DFT results

According to r²SCAN on r²SCAN+rVV10 geometries, a surface Mo atom (bonded to 10 Mo, and to F of the adsorbate; 0.1 Å above the adsorbate-free surface's top heavy atom) beside intact adsorbed HF on pristine Mo(110) (θ = 0.89 nm⁻²) (remark: at best metastable, as a reacted form is lower) has a Bader charge of Mo (ground state) of 0.10 e and a Bader charge of Mo (with the core hole, counting its charge) of -0.32 e.

According to DFT (r2SCAN), an O atom (bonded to 2 In and 1 Zn; 3.64 Å from the defect) at interstitial H (charge -1; as a hydroxyl; nearest metals Ga at 2.5 Å, Zn at 2.6 Å, Ga at 2.6 Å, In at 2.8 Å and Ga at 3.0 Å) in amorphous InGaZnO4 quenched at 270 K/ps (remark: such values missed their lab check; a learned potential made the glass; metals trap two of the electrons, and in HSE06 such forms are almost never as stable as charge +1; includes a lasting rearrangement of the glass; the sign means little, as η is near 1) has a quadrupole coupling C_Q of ¹⁷O of -5.26 MHz and a field-gradient asymmetry η of 0.96.